Calculated properties

Calculations on a Ga atom (bonded to 4 O; 3.72 Å from the defect) at interstitial H (charge -1; as H on metal; nearest metals In at 1.9 Å, In at 2.0 Å, Zn at 2.2 Å, Ga at 3.2 Å and Zn at 3.3 Å) in amorphous InGaZnO4 with a low mass density of 5.53 g cm⁻³ with r²SCAN (remark: not checked against measurements; a learned potential made the glass; usually not the lowest form at this charge; without the cell's charged background, about 0.2 eV higher per unit of positive charge; with the core hole its sign may differ) yield an initial-state Ga 1s binding-energy shift (relative to its element's mean in the defect-free film) of -0.07 eV and an initial-state Ga 1s binding-energy shift (relative to the same atom without the defect) of -0.16 eV.
With r²SCAN, we obtain for a Ga atom (bonded to 4 O; 3.55 Å from the defect) at interstitial H (charge -1; as H on metal; nearest metals Zn at 1.6 Å, Zn at 1.8 Å, Zn at 1.9 Å, Zn at 3.3 Å and Zn at 3.4 Å) in amorphous Ga-Zn oxide (Ga:Zn = 1:5) (remark: not checked against measurements; a learned potential made the glass; usually not the lowest form at this charge; without the cell's charged background, about 0.2 eV higher per unit of positive charge; with the core hole its sign may differ) an initial-state Ga 1s binding-energy shift (relative to its element's mean in the defect-free film) of 0.32 eV and an initial-state Ga 1s binding-energy shift (relative to the same atom without the defect) of 0.07 eV.
With r²SCAN, we obtain for a Ga atom (bonded to 4 O; 3.86 Å from the defect) at an O vacancy holding two H (charge +2; as one H on metal and a hydroxyl; the missing O was bonded to 1 In, 1 Ga and 1 Zn; nearest metals Ga at 2.1 Å, Zn at 2.5 Å, In at 2.7 Å, Zn at 3.3 Å and Ga at 3.5 Å) in amorphous oxide with a metal composition of In:Ga:Zn = 1:3:6 (remark: not checked against measurements; a learned potential made the glass; without the cell's charged background, about 0.2 eV higher per unit of positive charge; with the core hole its sign may differ) an initial-state Ga 1s binding-energy shift (relative to its element's mean in the defect-free film) of 0.47 eV and an initial-state Ga 1s binding-energy shift (relative to the same atom without the defect) of -0.04 eV.
With r²SCAN, we obtain for a Ga atom (bonded to 4 O; 3.79 Å from the defect) at an O vacancy holding two H (charge +2; as one H on metal and a hydroxyl; the missing O was bonded to 2 Ga and 1 Zn; nearest metals Ga at 1.9 Å, Ga at 2.0 Å, Zn at 2.9 Å, Ga at 3.3 Å and Ga at 3.3 Å) in amorphous In-Ga-Zn oxide (In:Ga:Zn = 1:3:2) (remark: not checked against measurements; a learned potential made the glass; without the cell's charged background, about 0.2 eV higher per unit of positive charge; with the core hole its sign may differ) an initial-state Ga 1s binding-energy shift (relative to its element's mean in the defect-free film) of 0.32 eV and an initial-state Ga 1s binding-energy shift (relative to the same atom without the defect) of 0.16 eV.